Relaxed structures from a DFT study of C at the coincidence interface of Ir(111) with N-terminated WC-type TaN(0001)

They can include metastable forms and reference structures, such as a clean host or a free molecule. Learned potentials proposed many of the starting structures, and made any amorphous part.

A slab (CIr93N52Ta39), relaxed in r2SCAN with the first 42 atoms held:
185
Lattice="10.8748 0 0 -5.4374 9.4178 0 0 0 33.91" pbc="T T F"
Ta 2.518 2.429 13.333
Ta 5.437 3.144 13.303
Ta 8.373 3.817 13.319
Ta 0.431 4.548 13.342
Ta 3.359 5.335 13.327
Ta 6.307 6.026 13.291
Ta -1.634 6.714 13.327
Ta -3.7 8.926 13.334
Ta 4.614 0.254 13.359
Ta 7.546 0.942 13.377
Ta -0.363 1.655 13.379
Ta 1.271 7.481 13.382
Ta 4.24 8.224 13.37
N 5.052 4.891 14.431
N -2.933 5.482 14.431
N 1.413 1.151 14.546
N 4.171 2.059 14.496
N 7.041 2.669 14.458
N -0.926 3.288 14.507
N 2.119 4.188 14.505
N -0.013 6.172 14.508
N 3.01 7.044 14.493
N 6.004 7.678 14.458
N -2.02 8.349 14.47
N 9.274 0.473 14.604
N 0.789 9.212 14.569
Ir 5.238 0.463 16.293
Ir -0.283 5.341 16.341
Ir 3.671 7.456 16.347
Ir 2.227 0.54 16.417
Ir 7.886 0.484 16.431
Ir 10.448 0.524 16.398
Ir 3.841 2.701 16.404
Ir 6.597 2.845 16.402
Ir -1.568 2.986 16.433
Ir 2.414 5.045 16.368
Ir 5.122 5.132 16.416
Ir -3.023 5.276 16.419
Ir 6.372 7.576 16.43
Ir -1.763 7.695 16.357
Ir 1.035 7.58 16.478
Ir 1.052 2.857 16.555
N 9.226 0.483 6.527
N 1.279 1.205 6.517
N 4.205 1.928 6.51
N 7.135 2.653 6.512
N -0.811 3.379 6.517
N 2.118 4.103 6.511
N 5.044 4.825 6.499
N -2.903 5.55 6.502
N 0.025 6.276 6.518
N 2.954 7.001 6.521
N 5.879 7.723 6.51
N -2.07 8.447 6.513
N 0.858 9.174 6.527
Ta 4.619 0.231 7.511
Ta 7.551 0.958 7.52
Ta -0.394 1.684 7.52
Ta 2.531 2.405 7.506
Ta 5.458 3.126 7.494
Ta 8.393 3.853 7.498
Ta 0.45 4.579 7.508
Ta 3.373 5.303 7.5
Ta 6.297 6.027 7.487
Ta -1.647 6.752 7.499
Ta 1.284 7.479 7.519
Ta 4.206 8.209 7.516
Ta -3.746 8.929 7.505
N 9.227 0.471 9.108
N 1.277 1.196 9.098
N 4.204 1.915 9.089
N 7.136 2.632 9.09
N -0.809 3.36 9.096
N 2.112 4.095 9.09
N 5.038 4.82 9.076
N -2.897 5.538 9.078
N 0.032 6.268 9.096
N 2.949 7.003 9.1
N 5.878 7.726 9.088
N -2.06 8.442 9.091
N 0.866 9.162 9.107
Ta 5.459 3.126 10.446
Ta 6.299 6.028 10.439
Ta 4.627 0.231 10.468
Ta 7.555 0.95 10.481
Ta -0.391 1.675 10.481
Ta 2.531 2.406 10.462
Ta 8.392 3.844 10.452
Ta 0.442 4.574 10.464
Ta 3.365 5.307 10.454
Ta -1.644 6.749 10.454
Ta 1.28 7.477 10.481
Ta 4.209 8.203 10.474
Ta -3.735 8.926 10.46
N 5.034 4.828 11.832
N -2.899 5.535 11.834
N 9.237 0.465 11.908
N 1.288 1.196 11.873
N 4.203 1.928 11.863
N 7.131 2.625 11.857
N -0.815 3.352 11.87
N 2.103 4.104 11.86
N 0.028 6.265 11.88
N 2.942 7.003 11.88
N 5.889 7.721 11.854
N -2.052 8.447 11.861
N 0.861 9.168 11.909
Ir 2.422 2.054 18.642
Ir 5.155 2.054 18.587
Ir 7.867 2.094 18.605
Ir 1.044 4.444 18.623
Ir 3.783 4.39 18.594
Ir 6.496 4.43 18.582
Ir -1.67 4.476 18.608
Ir 2.4 6.745 18.591
Ir -3.052 6.805 18.589
Ir -0.339 6.807 18.603
Ir 5.098 6.754 18.591
Ir -4.44 9.128 18.623
Ir -1.696 9.149 18.572
Ir 1.053 9.144 18.602
Ir 3.757 9.12 18.61
Ir -0.323 2.086 18.655
Ir 1.041 1.288 20.85
Ir 3.767 1.275 20.807
Ir 6.483 1.278 20.814
Ir 9.192 1.284 20.833
Ir 2.408 3.635 20.809
Ir 5.133 3.637 20.814
Ir 7.842 3.645 20.813
Ir -0.314 3.661 20.834
Ir -1.681 6.007 20.83
Ir 1.046 5.998 20.83
Ir 3.758 5.991 20.812
Ir 6.478 5.997 20.812
Ir -3.035 8.349 20.826
Ir 2.397 8.348 20.808
Ir 5.102 8.345 20.829
Ir -0.314 8.352 20.833
Ir 5.12 0.501 23.035
Ir 7.831 0.497 23.045
Ir 3.763 2.859 23.048
Ir 6.481 2.863 23.04
Ir 2.391 5.208 23.034
Ir 5.124 5.202 23.038
Ir 7.84 5.216 23.047
Ir 3.756 7.55 23.035
Ir 6.483 7.561 23.048
Ir 2.412 0.508 23.054
Ir 10.555 0.496 23.072
Ir 1.049 2.862 23.06
Ir 9.196 2.857 23.052
Ir -0.314 5.21 23.062
Ir -1.68 7.579 23.065
Ir 1.036 7.566 23.068
Ir 7.822 2.047 25.25
Ir -0.312 2.057 25.247
Ir 2.409 2.076 25.237
Ir -1.66 4.432 25.232
Ir 3.769 4.424 25.249
Ir -3.02 6.795 25.238
Ir 5.093 6.775 25.247
Ir -4.404 9.147 25.247
Ir 3.747 9.123 25.212
Ir 5.123 2.081 25.251
Ir 6.455 4.411 25.268
Ir 1.042 4.476 25.283
Ir -0.311 6.788 25.294
Ir 2.364 6.786 25.3
Ir -1.632 9.117 25.287
Ir 1.026 9.102 25.308
Ir 1.128 1.339 27.418
Ir 3.808 1.301 27.369
Ir 6.377 1.343 27.383
Ir -0.327 3.65 27.394
Ir 7.838 3.632 27.392
Ir 2.437 3.677 27.366
Ir -1.778 5.94 27.373
Ir 3.759 5.874 27.381
Ir 6.469 6.001 27.391
Ir -3.037 8.336 27.396
Ir 2.415 8.355 27.429
Ir 9.218 1.412 27.491
Ir 5.234 8.306 27.49
C 3.794 9.155 28.455

A slab (CIr93N52Ta39), relaxed in r2SCAN with the first 42 atoms held:
185
Lattice="10.8748 0 0 -5.4374 9.4178 0 0 0 33.91" pbc="T T F"
Ta 2.518 2.429 13.333
Ta 5.437 3.144 13.303
Ta 8.373 3.817 13.319
Ta 0.431 4.548 13.342
Ta 3.359 5.335 13.327
Ta 6.307 6.026 13.291
Ta -1.634 6.714 13.327
Ta -3.7 8.926 13.334
Ta 4.614 0.254 13.359
Ta 7.546 0.942 13.377
Ta -0.363 1.655 13.379
Ta 1.271 7.481 13.382
Ta 4.24 8.224 13.37
N 5.052 4.891 14.431
N -2.933 5.482 14.431
N 1.413 1.151 14.546
N 4.171 2.059 14.496
N 7.041 2.669 14.458
N -0.926 3.288 14.507
N 2.119 4.188 14.505
N -0.013 6.172 14.508
N 3.01 7.044 14.493
N 6.004 7.678 14.458
N -2.02 8.349 14.47
N 9.274 0.473 14.604
N 0.789 9.212 14.569
Ir 5.238 0.463 16.293
Ir -0.283 5.341 16.341
Ir 3.671 7.456 16.347
Ir 2.227 0.54 16.417
Ir 7.886 0.484 16.431
Ir 10.448 0.524 16.398
Ir 3.841 2.701 16.404
Ir 6.597 2.845 16.402
Ir -1.568 2.986 16.433
Ir 2.414 5.045 16.368
Ir 5.122 5.132 16.416
Ir -3.023 5.276 16.419
Ir 6.372 7.576 16.43
Ir -1.763 7.695 16.357
Ir 1.035 7.58 16.478
Ir 1.052 2.857 16.555
N 9.226 0.483 6.527
N 1.279 1.205 6.517
N 4.205 1.928 6.51
N 7.135 2.653 6.512
N -0.811 3.379 6.517
N 2.118 4.103 6.511
N 5.044 4.825 6.499
N -2.903 5.55 6.502
N 0.025 6.276 6.518
N 2.954 7.001 6.521
N 5.879 7.722 6.51
N -2.07 8.447 6.513
N 0.858 9.174 6.527
Ta 4.619 0.231 7.511
Ta 7.551 0.958 7.52
Ta -0.394 1.684 7.52
Ta 2.531 2.405 7.506
Ta 5.458 3.126 7.494
Ta 8.393 3.853 7.498
Ta 0.45 4.579 7.508
Ta 3.373 5.303 7.5
Ta 6.297 6.027 7.487
Ta -1.647 6.752 7.499
Ta 1.284 7.479 7.519
Ta 4.206 8.209 7.517
Ta -3.747 8.929 7.505
N 9.227 0.471 9.108
N 1.276 1.196 9.098
N 4.204 1.915 9.089
N 7.136 2.631 9.09
N -0.809 3.36 9.096
N 2.111 4.095 9.09
N 5.038 4.82 9.076
N -2.897 5.538 9.078
N 0.032 6.268 9.096
N 2.949 7.003 9.1
N 5.878 7.726 9.088
N -2.06 8.442 9.091
N 0.866 9.162 9.107
Ta 5.459 3.126 10.446
Ta 6.299 6.028 10.439
Ta 4.627 0.231 10.468
Ta 7.555 0.95 10.481
Ta -0.391 1.675 10.481
Ta 2.531 2.406 10.462
Ta 8.392 3.844 10.452
Ta 0.442 4.574 10.465
Ta 3.365 5.307 10.454
Ta -1.644 6.749 10.454
Ta 1.28 7.477 10.481
Ta 4.209 8.203 10.474
Ta -3.735 8.926 10.46
N 5.034 4.828 11.832
N -2.899 5.535 11.834
N 9.237 0.465 11.908
N 1.288 1.197 11.873
N 4.203 1.928 11.864
N 7.131 2.625 11.857
N -0.815 3.352 11.87
N 2.103 4.104 11.861
N 0.028 6.265 11.88
N 2.942 7.003 11.88
N 5.889 7.721 11.854
N -2.052 8.447 11.861
N 0.861 9.168 11.909
Ir 2.421 2.053 18.638
Ir 5.156 2.057 18.589
Ir 7.867 2.094 18.607
Ir 1.048 4.442 18.621
Ir 3.787 4.391 18.595
Ir 6.492 4.427 18.585
Ir -1.671 4.474 18.609
Ir 2.401 6.745 18.59
Ir -3.054 6.804 18.59
Ir -0.339 6.806 18.604
Ir 5.1 6.755 18.593
Ir -4.439 9.129 18.623
Ir 1.053 9.145 18.602
Ir 3.757 9.119 18.611
Ir -1.695 9.151 18.569
Ir -0.322 2.085 18.654
Ir 1.044 1.289 20.849
Ir 3.764 1.271 20.809
Ir 6.483 1.274 20.813
Ir 9.196 1.285 20.832
Ir 2.404 3.634 20.811
Ir 5.129 3.635 20.819
Ir 7.848 3.643 20.814
Ir -0.313 3.66 20.834
Ir -1.68 6.007 20.828
Ir 1.047 5.995 20.826
Ir 3.755 5.994 20.811
Ir 6.48 6.002 20.813
Ir -3.034 8.35 20.827
Ir 2.396 8.347 20.809
Ir 5.106 8.348 20.828
Ir -0.316 8.353 20.83
Ir 5.128 0.499 23.04
Ir 7.841 0.497 23.047
Ir 3.775 2.864 23.025
Ir 6.473 2.864 23.025
Ir 2.394 5.214 23.04
Ir 5.121 5.193 23.023
Ir 7.839 5.215 23.047
Ir 3.763 7.557 23.037
Ir 2.412 0.515 23.064
Ir 10.558 0.496 23.077
Ir 1.055 2.857 23.07
Ir 9.193 2.853 23.06
Ir -0.315 5.205 23.059
Ir -1.683 7.577 23.062
Ir 1.038 7.566 23.064
Ir 6.48 7.558 23.056
Ir 7.818 2.062 25.237
Ir -1.66 4.42 25.232
Ir -3.028 6.799 25.238
Ir 5.104 6.762 25.234
Ir 3.767 9.133 25.232
Ir -0.305 2.06 25.251
Ir 2.42 2.081 25.259
Ir 5.123 2.079 25.265
Ir 3.77 4.422 25.263
Ir 6.448 4.407 25.269
Ir 1.042 4.466 25.281
Ir -0.311 6.786 25.281
Ir 2.359 6.775 25.271
Ir -4.395 9.15 25.25
Ir -1.639 9.119 25.285
Ir 1.017 9.1 25.279
Ir 3.812 1.264 27.374
Ir 6.44 1.254 27.377
Ir 7.868 3.615 27.378
Ir -0.325 3.693 27.391
Ir 2.409 3.696 27.371
Ir -1.798 5.925 27.373
Ir 3.714 5.971 27.375
Ir 6.47 6.031 27.378
Ir -2.999 8.315 27.393
Ir 2.444 8.371 27.373
Ir 9.11 1.328 27.533
Ir 5.112 8.249 27.529
Ir 1.173 1.36 27.558
C -0.286 0.52 28.474

A slab (CIr92N52Ta39), relaxed in r2SCAN with the first 42 atoms held:
184
Lattice="10.8748 0 0 -5.4374 9.4178 0 0 0 33.91" pbc="T T F"
Ta 2.518 2.429 13.333
Ta 5.437 3.144 13.303
Ta 8.373 3.817 13.319
Ta 0.431 4.548 13.342
Ta 3.359 5.335 13.327
Ta 6.307 6.026 13.291
Ta -1.634 6.714 13.327
Ta -3.7 8.926 13.334
Ta 4.614 0.254 13.359
Ta 7.546 0.942 13.377
Ta -0.363 1.655 13.379
Ta 1.271 7.481 13.382
Ta 4.24 8.224 13.37
N 5.052 4.891 14.431
N -2.933 5.482 14.431
N 1.413 1.151 14.546
N 4.171 2.059 14.496
N 7.041 2.669 14.458
N -0.926 3.288 14.507
N 2.119 4.188 14.505
N -0.013 6.172 14.508
N 3.01 7.044 14.493
N 6.004 7.678 14.458
N -2.02 8.349 14.47
N 9.274 0.473 14.604
N 0.789 9.212 14.569
Ir 5.238 0.463 16.293
Ir -0.283 5.341 16.341
Ir 3.671 7.456 16.347
Ir 2.227 0.54 16.417
Ir 7.886 0.484 16.431
Ir 10.448 0.524 16.398
Ir 3.841 2.701 16.404
Ir 6.597 2.845 16.402
Ir -1.568 2.986 16.433
Ir 2.414 5.045 16.368
Ir 5.122 5.132 16.416
Ir -3.023 5.276 16.419
Ir 6.372 7.576 16.43
Ir -1.763 7.695 16.357
Ir 1.035 7.58 16.478
Ir 1.052 2.857 16.555
N 9.226 0.483 6.527
N 1.279 1.205 6.517
N 4.205 1.928 6.51
N 7.135 2.653 6.512
N -0.811 3.379 6.517
N 2.118 4.103 6.511
N 5.044 4.825 6.499
N -2.903 5.549 6.502
N 0.025 6.276 6.518
N 2.954 7.001 6.521
N 5.879 7.722 6.51
N -2.07 8.447 6.513
N 0.858 9.174 6.527
Ta 4.619 0.231 7.511
Ta 7.551 0.958 7.52
Ta -0.394 1.684 7.52
Ta 2.531 2.405 7.506
Ta 5.458 3.126 7.494
Ta 8.393 3.853 7.498
Ta 0.45 4.579 7.508
Ta 3.373 5.303 7.5
Ta 6.297 6.027 7.487
Ta -1.646 6.752 7.5
Ta 1.283 7.479 7.519
Ta 4.206 8.209 7.516
Ta -3.746 8.929 7.505
N 9.227 0.471 9.108
N 1.277 1.197 9.098
N 4.204 1.916 9.088
N 7.136 2.632 9.09
N -0.809 3.36 9.096
N 2.111 4.095 9.09
N 5.038 4.82 9.076
N -2.897 5.538 9.078
N 0.032 6.268 9.096
N 2.949 7.003 9.1
N 5.878 7.726 9.088
N -2.06 8.442 9.091
N 0.866 9.163 9.107
Ta 5.459 3.126 10.446
Ta 6.299 6.028 10.439
Ta 4.627 0.231 10.468
Ta 7.555 0.95 10.481
Ta -0.391 1.675 10.481
Ta 2.531 2.406 10.462
Ta 8.392 3.844 10.452
Ta 0.442 4.574 10.464
Ta 3.365 5.307 10.454
Ta -1.644 6.75 10.454
Ta 1.28 7.477 10.481
Ta 4.209 8.203 10.474
Ta -3.735 8.926 10.46
N 5.034 4.829 11.832
N -2.899 5.535 11.835
N 9.237 0.465 11.908
N 1.288 1.196 11.873
N 4.203 1.928 11.863
N 7.131 2.625 11.857
N -0.815 3.352 11.87
N 2.102 4.104 11.861
N 0.027 6.265 11.88
N 2.942 7.003 11.881
N 5.889 7.721 11.854
N -2.051 8.447 11.861
N 0.861 9.168 11.909
Ir 2.423 2.053 18.635
Ir 5.158 2.051 18.585
Ir 7.866 2.094 18.606
Ir 1.048 4.443 18.621
Ir 3.784 4.392 18.592
Ir 6.496 4.429 18.578
Ir -1.67 4.474 18.609
Ir 2.4 6.749 18.597
Ir -3.053 6.805 18.59
Ir -0.339 6.806 18.6
Ir 5.1 6.752 18.593
Ir -4.442 9.129 18.621
Ir -1.695 9.15 18.571
Ir 1.057 9.138 18.61
Ir 3.759 9.123 18.619
Ir -0.323 2.083 18.653
Ir 1.045 1.287 20.84
Ir 3.769 1.278 20.808
Ir 6.476 1.287 20.816
Ir 9.195 1.297 20.836
Ir 2.412 3.633 20.81
Ir 5.13 3.634 20.813
Ir 7.842 3.649 20.815
Ir -0.311 3.662 20.831
Ir -1.68 6.006 20.832
Ir 1.047 5.992 20.825
Ir 3.764 5.979 20.813
Ir 6.484 5.992 20.813
Ir -3.03 8.349 20.823
Ir 2.393 8.344 20.827
Ir 5.115 8.338 20.831
Ir -0.319 8.353 20.828
Ir 2.41 0.509 23.049
Ir 5.128 0.497 23.045
Ir 7.84 0.485 23.028
Ir 9.197 2.849 23.05
Ir 3.77 2.861 23.04
Ir 6.488 2.858 23.047
Ir 2.392 5.213 23.046
Ir 5.125 5.208 23.045
Ir 3.753 7.562 23.02
Ir 6.476 7.564 23.045
Ir 10.562 0.498 23.08
Ir 1.05 2.857 23.054
Ir -0.316 5.203 23.055
Ir 7.848 5.219 23.052
Ir -1.685 7.578 23.058
Ir 1.043 7.568 23.066
Ir -0.316 2.079 25.225
Ir 2.428 2.084 25.23
Ir 7.82 2.075 25.241
Ir 6.489 4.429 25.239
Ir -0.319 6.781 25.228
Ir 5.119 6.757 25.239
Ir -4.384 9.129 25.225
Ir 3.753 9.124 25.22
Ir 5.127 2.075 25.267
Ir 3.769 4.427 25.265
Ir -1.672 4.465 25.291
Ir 1.02 4.474 25.287
Ir -2.999 6.765 25.295
Ir 2.357 6.773 25.278
Ir -1.643 9.091 25.293
Ir 1.013 9.101 25.287
Ir 6.434 1.249 27.375
Ir 1.072 1.303 27.406
Ir 3.811 1.299 27.369
Ir 9.192 1.273 27.415
Ir -0.257 3.512 27.385
Ir 2.439 3.679 27.366
Ir 3.706 5.967 27.373
Ir 5.103 8.348 27.414
Ir 2.498 8.401 27.376
Ir -3.12 8.463 27.389
Ir 7.924 3.561 27.469
Ir 6.451 6.107 27.468
C 7.238 4.862 28.547

A slab (CIr93N52Ta39), relaxed in r2SCAN with the first 42 atoms held:
185
Lattice="10.8748 0 0 -5.4374 9.4178 0 0 0 33.91" pbc="T T F"
Ta 2.518 2.429 13.333
Ta 5.437 3.144 13.303
Ta 8.373 3.817 13.319
Ta 0.431 4.548 13.342
Ta 3.359 5.335 13.327
Ta 6.307 6.026 13.291
Ta -1.634 6.714 13.327
Ta -3.7 8.926 13.334
Ta 4.614 0.254 13.359
Ta 7.546 0.942 13.377
Ta -0.363 1.655 13.379
Ta 1.271 7.481 13.382
Ta 4.24 8.224 13.37
N 5.052 4.891 14.431
N -2.933 5.482 14.431
N 1.413 1.151 14.546
N 4.171 2.059 14.496
N 7.041 2.669 14.458
N -0.926 3.288 14.507
N 2.119 4.188 14.505
N -0.013 6.172 14.508
N 3.01 7.044 14.493
N 6.004 7.678 14.458
N -2.02 8.349 14.47
N 9.274 0.473 14.604
N 0.789 9.212 14.569
Ir 5.238 0.463 16.293
Ir -0.283 5.341 16.341
Ir 3.671 7.456 16.347
Ir 2.227 0.54 16.417
Ir 7.886 0.484 16.431
Ir 10.448 0.524 16.398
Ir 3.841 2.701 16.404
Ir 6.597 2.845 16.402
Ir -1.568 2.986 16.433
Ir 2.414 5.045 16.368
Ir 5.122 5.132 16.416
Ir -3.023 5.276 16.419
Ir 6.372 7.576 16.43
Ir -1.763 7.695 16.357
Ir 1.035 7.58 16.478
Ir 1.052 2.857 16.555
C 0.772 8.962 5.019
N 0.887 9.199 6.194
N 9.22 0.452 6.519
N 1.254 1.201 6.541
N 4.229 1.923 6.498
N 7.092 2.633 6.501
N -0.796 3.39 6.543
N 2.135 4.071 6.533
N 5.035 4.846 6.481
N -2.927 5.515 6.488
N 0.009 6.276 6.509
N 2.97 7.032 6.504
N 5.91 7.71 6.497
N -2.045 8.405 6.504
Ta 5.448 3.139 7.426
Ta -1.657 6.726 7.44
Ta -0.438 1.689 7.541
Ta 2.545 2.352 7.527
Ta 8.403 3.8 7.517
Ta 0.484 4.604 7.526
Ta 3.328 5.317 7.511
Ta 6.297 6.022 7.463
Ta 4.223 8.202 7.455
Ta -3.711 8.952 7.519
Ta 4.55 0.241 7.573
Ta 7.604 1.006 7.588
Ta 1.299 7.405 7.577
N 0.862 9.166 9.006
N 9.223 0.513 9.121
N 1.281 1.194 9.117
N 4.168 1.89 9.1
N 7.18 2.631 9.104
N -0.813 3.356 9.118
N 2.11 4.098 9.109
N 5.038 4.816 9.064
N -2.89 5.541 9.066
N 0.069 6.251 9.108
N 2.925 6.968 9.107
N 5.874 7.727 9.078
N -2.081 8.479 9.103
Ta 5.462 3.12 10.431
Ta 6.299 6.027 10.43
Ta -1.64 6.755 10.441
Ta 4.626 0.23 10.466
Ta 7.555 0.951 10.48
Ta -0.388 1.677 10.492
Ta 2.528 2.406 10.472
Ta 8.395 3.85 10.46
Ta 0.442 4.571 10.474
Ta 3.368 5.301 10.459
Ta 1.281 7.477 10.477
Ta 4.202 8.203 10.46
Ta -3.743 8.925 10.467
N 5.041 4.824 11.828
N -2.9 5.543 11.831
N 9.235 0.461 11.907
N 1.29 1.194 11.88
N 4.207 1.928 11.863
N 7.129 2.626 11.857
N -0.817 3.352 11.878
N 2.104 4.107 11.867
N 0.026 6.269 11.88
N 2.943 7.004 11.878
N 5.883 7.717 11.85
N -2.051 8.445 11.86
N 0.86 9.167 11.911
Ir 2.423 2.053 18.637
Ir 5.157 2.052 18.586
Ir 7.867 2.094 18.605
Ir 1.047 4.442 18.623
Ir 3.784 4.391 18.592
Ir 6.496 4.429 18.581
Ir -1.67 4.474 18.61
Ir 2.4 6.744 18.591
Ir -3.052 6.804 18.591
Ir -0.338 6.805 18.605
Ir 5.099 6.753 18.591
Ir -4.439 9.128 18.623
Ir -1.694 9.149 18.572
Ir 1.054 9.142 18.603
Ir 3.757 9.119 18.612
Ir -0.322 2.085 18.655
Ir 1.048 1.29 20.845
Ir 3.769 1.276 20.81
Ir 6.479 1.279 20.815
Ir 9.194 1.285 20.831
Ir 2.412 3.635 20.812
Ir 5.13 3.634 20.814
Ir 7.841 3.643 20.815
Ir -0.312 3.659 20.834
Ir -1.68 6.007 20.829
Ir 1.048 5.995 20.83
Ir 3.758 5.986 20.813
Ir 6.478 5.994 20.813
Ir -3.033 8.35 20.826
Ir 2.396 8.346 20.811
Ir 5.105 8.344 20.826
Ir -0.315 8.353 20.833
Ir 5.13 0.495 23.044
Ir 7.841 0.494 23.044
Ir 3.768 2.859 23.042
Ir 6.481 2.858 23.043
Ir 2.393 5.216 23.045
Ir 5.121 5.203 23.04
Ir 7.841 5.215 23.044
Ir 3.761 7.558 23.035
Ir 6.484 7.559 23.05
Ir 2.413 0.511 23.057
Ir 10.559 0.495 23.068
Ir 1.053 2.859 23.061
Ir 9.196 2.855 23.054
Ir -0.315 5.207 23.06
Ir -1.682 7.577 23.063
Ir 1.039 7.566 23.068
Ir -0.301 2.072 25.234
Ir 7.817 2.061 25.238
Ir -1.662 4.434 25.235
Ir -3.018 6.79 25.241
Ir 5.104 6.761 25.236
Ir -4.382 9.145 25.234
Ir 3.758 9.127 25.225
Ir 2.422 2.081 25.254
Ir 5.123 2.074 25.272
Ir 3.766 4.424 25.27
Ir 6.449 4.406 25.276
Ir 1.038 4.47 25.287
Ir -0.315 6.783 25.293
Ir 2.349 6.776 25.285
Ir -1.637 9.113 25.291
Ir 1.012 9.091 25.295
Ir 1.074 1.305 27.417
Ir 3.799 1.292 27.379
Ir 6.442 1.277 27.384
Ir 9.207 1.298 27.416
Ir -0.348 3.606 27.392
Ir 7.855 3.605 27.386
Ir 2.425 3.673 27.376
Ir -1.806 5.92 27.382
Ir 3.736 5.96 27.381
Ir 6.457 6.026 27.386
Ir -3.083 8.338 27.395
Ir 5.132 8.347 27.414
Ir 2.517 8.414 27.384

A slab (CIr92N52Ta39), relaxed in r2SCAN with the first 42 atoms held:
184
Lattice="10.8748 0 0 -5.4374 9.4178 0 0 0 33.91" pbc="T T F"
Ta 2.518 2.429 13.333
Ta 5.437 3.144 13.303
Ta 8.373 3.817 13.319
Ta 0.431 4.548 13.342
Ta 3.359 5.335 13.327
Ta 6.307 6.026 13.291
Ta -1.634 6.714 13.327
Ta -3.7 8.926 13.334
Ta 4.614 0.254 13.359
Ta 7.546 0.942 13.377
Ta -0.363 1.655 13.379
Ta 1.271 7.481 13.382
Ta 4.24 8.224 13.37
N 5.052 4.891 14.431
N -2.933 5.482 14.431
N 1.413 1.151 14.546
N 4.171 2.059 14.496
N 7.041 2.669 14.458
N -0.926 3.288 14.507
N 2.119 4.188 14.505
N -0.013 6.172 14.508
N 3.01 7.044 14.493
N 6.004 7.678 14.458
N -2.02 8.349 14.47
N 9.274 0.473 14.604
N 0.789 9.212 14.569
Ir 5.238 0.463 16.293
Ir -0.283 5.341 16.341
Ir 3.671 7.456 16.347
Ir 2.227 0.54 16.417
Ir 7.886 0.484 16.431
Ir 10.448 0.524 16.398
Ir 3.841 2.701 16.404
Ir 6.597 2.845 16.402
Ir -1.568 2.986 16.433
Ir 2.414 5.045 16.368
Ir 5.122 5.132 16.416
Ir -3.023 5.276 16.419
Ir 6.372 7.576 16.43
Ir -1.763 7.695 16.357
Ir 1.035 7.58 16.478
Ir 1.052 2.857 16.555
N 9.226 0.483 6.527
N 1.279 1.205 6.517
N 4.205 1.928 6.51
N 7.135 2.653 6.512
N -0.811 3.378 6.517
N 2.118 4.103 6.511
N 5.044 4.825 6.499
N -2.903 5.549 6.502
N 0.025 6.276 6.518
N 2.954 7.001 6.521
N 5.879 7.722 6.51
N -2.07 8.447 6.513
N 0.858 9.174 6.527
Ta 4.619 0.231 7.51
Ta 7.551 0.958 7.52
Ta -0.394 1.684 7.52
Ta 2.531 2.405 7.506
Ta 5.458 3.126 7.494
Ta 8.393 3.853 7.498
Ta 0.45 4.579 7.508
Ta 3.373 5.303 7.5
Ta 6.297 6.027 7.487
Ta -1.647 6.752 7.499
Ta 1.284 7.479 7.519
Ta 4.206 8.209 7.516
Ta -3.747 8.929 7.505
N 9.227 0.471 9.108
N 1.277 1.196 9.098
N 4.204 1.915 9.088
N 7.136 2.632 9.09
N -0.809 3.36 9.096
N 2.111 4.094 9.09
N 5.038 4.82 9.076
N -2.897 5.538 9.078
N 0.032 6.268 9.096
N 2.949 7.003 9.1
N 5.878 7.726 9.088
N -2.06 8.442 9.091
N 0.866 9.162 9.107
Ta 5.459 3.126 10.446
Ta 6.299 6.028 10.439
Ta 4.627 0.231 10.468
Ta 7.555 0.95 10.48
Ta -0.391 1.675 10.481
Ta 2.531 2.406 10.462
Ta 8.392 3.844 10.452
Ta 0.442 4.574 10.465
Ta 3.365 5.307 10.454
Ta -1.644 6.749 10.454
Ta 1.28 7.476 10.481
Ta 4.209 8.203 10.474
Ta -3.735 8.926 10.46
N 5.034 4.828 11.832
N -2.899 5.535 11.835
N 9.237 0.465 11.908
N 1.288 1.196 11.873
N 4.203 1.928 11.863
N 7.131 2.625 11.857
N -0.815 3.352 11.87
N 2.103 4.104 11.861
N 0.027 6.265 11.88
N 2.942 7.003 11.881
N 5.889 7.721 11.853
N -2.052 8.447 11.861
N 0.861 9.168 11.909
Ir 2.424 2.054 18.637
Ir 5.157 2.052 18.584
Ir 7.865 2.095 18.605
Ir 1.046 4.444 18.62
Ir 3.783 4.393 18.592
Ir 6.494 4.431 18.58
Ir -1.67 4.476 18.607
Ir 2.4 6.747 18.594
Ir -3.05 6.805 18.589
Ir -0.338 6.806 18.604
Ir 5.099 6.757 18.588
Ir -4.437 9.127 18.626
Ir 1.054 9.143 18.604
Ir 3.756 9.124 18.623
Ir -1.694 9.15 18.569
Ir -0.323 2.086 18.655
Ir 1.046 1.288 20.841
Ir 3.77 1.276 20.809
Ir 6.477 1.279 20.816
Ir 9.191 1.294 20.837
Ir 2.414 3.635 20.808
Ir 5.13 3.635 20.812
Ir 7.838 3.647 20.812
Ir -0.311 3.659 20.832
Ir -1.679 6.009 20.834
Ir 1.051 5.996 20.829
Ir 3.76 5.987 20.811
Ir 6.479 5.995 20.81
Ir 2.397 8.349 20.822
Ir 5.111 8.341 20.834
Ir -3.032 8.352 20.819
Ir -0.315 8.354 20.832
Ir 5.128 0.489 23.046
Ir 9.202 2.848 23.044
Ir 3.769 2.856 23.037
Ir 6.48 2.858 23.036
Ir -0.319 5.208 23.027
Ir 5.125 5.203 23.03
Ir 7.847 5.219 23.049
Ir 3.763 7.561 23.036
Ir 6.481 7.567 23.037
Ir 2.413 0.508 23.053
Ir 7.835 0.498 23.054
Ir 10.561 0.499 23.084
Ir 1.043 2.85 23.052
Ir 2.39 5.216 23.051
Ir -1.681 7.567 23.067
Ir 1.04 7.562 23.069
Ir -0.318 2.064 25.242
Ir 2.419 2.091 25.247
Ir 7.828 2.087 25.248
Ir 5.12 6.767 25.226
Ir -4.383 9.136 25.233
Ir 3.751 9.13 25.235
Ir 5.123 2.062 25.259
Ir -1.726 4.449 25.259
Ir 3.786 4.425 25.266
Ir 6.459 4.426 25.266
Ir 1.092 4.45 25.261
Ir -3.025 6.798 25.275
Ir 2.39 6.795 25.273
Ir -1.644 9.092 25.298
Ir 1.013 9.091 25.306
Ir -0.317 6.804 25.354
C -0.318 5.271 26.549
Ir 1.079 1.312 27.415
Ir 3.807 1.295 27.383
Ir 6.435 1.296 27.385
Ir 9.168 1.313 27.415
Ir 2.528 3.649 27.393
Ir 7.715 3.649 27.394
Ir 3.765 5.949 27.378
Ir 6.478 5.951 27.376
Ir 5.121 8.336 27.415
Ir -3.145 8.393 27.385
Ir 2.511 8.392 27.385
Ir -0.315 3.539 27.453
